When Rb2SeBr6 (Fm-3m) is calculated with GGA-PBEsol, the shear modulus (Hill average) is 7.21 GPa, the Young's modulus (Hill average) is 18.39 GPa, the elastic constant C11 is 20.54 GPa, the elastic constant C12 is 10.31 GPa and the elastic constant C44 is 9.07 GPa.
We ran SevenNet-l3i5 (machine-learned potential) on MnB2 (P6/mmm) (remark: not the ground state) and found that its shear modulus (Hill average) is 60.48 GPa, its Young's modulus (Hill average) is 165.9 GPa, its elastic constant C11 is 461.9 GPa, its elastic constant C12 is 299.4 GPa, its elastic constant C13 is 166.8 GPa and its elastic constant C33 is 169.7 GPa.
We ran GFN1-xTB (tight binding) on ordered Si0.5Ge0.5 (Cm) and found that its shear modulus (Hill average) is 40.19 GPa and its Young's modulus (Hill average) is 102.8 GPa.
When ordered In0.2Ga0.8N (I-4m2) is calculated with PET-OMAD-S+D3(BJ) (machine-learned potential), the shear modulus (Hill average) is 84.44 GPa, the Young's modulus (Hill average) is 218.4 GPa, the elastic constant C11 is 317.1 GPa, the elastic constant C12 is 66.84 GPa, the elastic constant C13 is 142.5 GPa and the elastic constant C33 is 245.9 GPa.
When TiGeO4 (Cmmm) is calculated with MACE-MPA-0 (machine-learned potential), the shear modulus (Hill average) is 111.4 GPa and the Young's modulus (Hill average) is 279.2 GPa.
We ran PET-MAD-S 1.6 (machine-learned potential) on HfWCN (Pmn21) and found that its shear modulus (Hill average) is 199.1 GPa and its Young's modulus (Hill average) is 485.6 GPa.
When NbWB4 (P-6m2) is calculated with PET-OMat-S (machine-learned potential), the shear modulus (Hill average) is 198.3 GPa, the Young's modulus (Hill average) is 484.4 GPa, the elastic constant C11 is 522.1 GPa, the elastic constant C12 is 120.6 GPa, the elastic constant C13 is 192.7 GPa and the elastic constant C33 is 563.3 GPa.
When Sn3SSe2 (P-3m1) is calculated with MACE-MPA-0 (machine-learned potential), the shear modulus (Hill average) is 19.71 GPa, the Young's modulus (Hill average) is 52.25 GPa, the elastic constant C11 is 74.67 GPa, the elastic constant C12 is 31.83 GPa, the elastic constant C13 is 42.80 GPa and the elastic constant C33 is 65.47 GPa.